First-principles data

HSE06 on r2SCAN geometries run on non-crystalline InGaZnO4, O atom (bonded to 1 In, 2 Ga and 1 Zn; 3.64 Å from the defect) at interstitial H (charge -1; as a hydroxyl; nearest metals Ga at 2.5 Å, In at 2.7 Å, In at 2.9 Å, In at 2.9 Å and Zn at 3.0 Å) (remark: such values missed their lab check; a learned potential made the glass; it may ionize in a larger cell; metals trap two of the electrons, and in HSE06 such forms are almost never as stable as charge +1; includes a lasting rearrangement of the glass) finished: C_Q(¹⁷O) = 3.56 MHz